formula  space group  functional  ΔH_f [eV/atom]
Y12ScC7  R-3  r²SCAN  -0.4
EuZnSn  Pnma  r²SCAN  -0.6
Sc5Mo2  I4/mmm  r²SCAN  0.1
Ba5Al5Pb  P-6m2  r²SCAN  -0.4